Calculated properties

Crystal, Case, Method, Remark, Result
gas-phase dissociative ionization e⁻ + BHMe2 → BHMe + CH3⁺ + 2 e⁻, -, ωB97M-V//ωB97X-D3(BJ), not checked against measurements, thermochemical threshold energy at 0 K 14.26 eV
reaction O2* → 2 O* on Ru/Si-terminated CsCl-type RuSi(110) precovered with 13.4 O per nm², 0.97 nm² cell, harmonic transition-state theory on RPBE//rev-vdW-DF2, "the surface itself rearranges; the layer rearranges into a lower form than its reference; the layer has a lower arrangement that the search missed; the layer rearranges into a higher form than its reference, and a lower one may exist; may include a further rebuilding of the surface; the path may rise further; only an estimate, as no saddle converged", "log10 of the backward rate constant in s⁻¹ (300 °C, per site at unit coverages) -12.3"
gas-phase dissociative ionization e⁻ + Hf(vinyl)Cl3 → HfCl3⁺ + C2H3 + 2 e⁻, -, r2SCAN-D4//ωB97X-D3(BJ), not checked against measurements, thermochemical threshold energy at 0 K 11.31 eV
monoclinic (P21/c) HfO2 with Ti on 12.5% of the cation sites, "stress-free, one quasi-random Hf28Ti4O64 cell", r2SCAN+rVV10, -, mean Born effective charge of Ti 5.11 e; mean Born effective charge of Hf 5.19 e; mean Born effective charge of O -2.59 e